Simulation summary

NaCuClI [P3m1], neutral Cl_I, periodic cell with 36 atoms by DD-RSH-CAM → calculated widest gap near the Fermi level 4.763 eV, calculated gap between filled and empty levels 4.763 eV